DFT results

When C2SiTi (space group R3m) is calculated with SOGGA, the bulk elastic modulus is 192 GPa.
When In4GaAsSb4 (space group Imm2) (+1.2% biaxial strain in the (001) plane) is calculated with PET-OMat-S (machine-learned potential) (remark: without LO-TO splitting), the top zone-centre optical mode is 191 cm⁻¹.